Computed values

1. indium metal(0001) [R-3m, No. 166], 14.2 Å film: DFT (PBEsol) (remark: doubtful: it includes the strain energy of another functional's geometry) surface energy 0.42 J/m2; vs measured: In (I4/mmm): mean surface energy 0.674 J/m² (high temperature, near melting point)
2. Cd2HgS2Se(11-20) [P3m1, No. 156], 6.4 Å film: WC ionization energy 5.74 eV
3. wurtzite indium monoantimonide(10-10), 4.0 Å film: DFT (PBEsol) electron affinity 3.73 eV; vs measured: InSb (phase not stated): electron affinity 4.59 eV (77 K)
4. Mg3NiC4(010) [Immm, No. 71], 6.5 Å film: r2SCAN meta-GGA density of states within about 0.2 eV of the Fermi level 0.442 states/eV per atom
5. NaLi3B4O8 [P1, No. 1]: SevenNet-l3i5 (machine-learned potential) shear modulus (Hill average) 23.84 GPa, Young's modulus (Hill average) 61.91 GPa, highest zone-centre vibration of the computed cell 1437 cm⁻¹, Poisson's ratio (Hill average) 0.298, longitudinal speed of sound in a polycrystal 6.370 km/s, transverse speed of sound in a polycrystal 3.415 km/s
6. CsCl-type MgSc, neutral Mg-on-Sc antisite (Mg_Sc), 32-atom cell, Mg-rich: PET-MAD-S 1.6 (machine-learned potential) formation energy 0.06 eV
7. NaCrSe2 [R-3m], Ti substituting for Cr, 1 in 7: DFT (PBE) net spin moment of the cell 19 μB, largest spin moment on one atom 3.038 μB
8. hexagonal cadmium(II) telluride(10-10), 7.9 Å film: PBE0@PBE electron affinity 3.37 eV; vs measured: CdTe (zinc blende, F-43m): electron affinity 4.3 eV
9. VNbO4(100) [I-4m2, No. 119], 5.8 Å film: DFT (PBEsol) work function 3.98 eV
10. chalcopyrite copper indium selenide, Cd substituting for In (Cd_In), 12.5% Cd: DFT (PBEsol) lattice constant a 5.745 Å, lattice constant c 11.65 Å, mean distance from the doped site to its 4 nearest neighbours 2.619 Å, change in volume per atom -0.284 %
11. hafnium titanate [I-4m2, No. 119]: HSE06 hybrid DFT calculated band gap 3.82 eV; vs measured: HfTiO4 (orthorhombic, Pbcn): optical gap 3.42 eV (film, as deposited, indirect allowed transition, XPS Hf:Ti 0.48:0.52, optical absorption)
12. Ta2GaC, (10-10) surface slab, about 8 Å thick (on the ordered crystal's own axes), with Li for the outermost Ga: DFT (PBEsol) mean distance to the nearest neighbour 2.272 Å, height between the outermost atoms 7.354 Å, distance from a replaced site to the nearest atom of the rest of the film 2.715 Å
13. TiNbRu2 [Fm-3m], (110) surface, 4.4 Å film: DFT (PBE) mean distance to the nearest neighbour 2.557 Å, distance between the film's outermost nuclei 2.179 Å, shortest distance between two atoms 2.556 Å
14. W4Se3Te5 [Pm, No. 6]: rev-vdW-DF2 formation energy -0.14 eV/atom
15. hexagonal diamond elemental silicon(10-11) [P63/mmc, No. 194], 10.3 Å film, hydrogen-capped: DFT (PBEsol) ionization energy 4.58 eV
16. AlGa3N2P2 [P3m1]: DFT (PBE) (remark: doubtful: it includes the strain energy of another functional's geometry) formation energy -0.27 eV/atom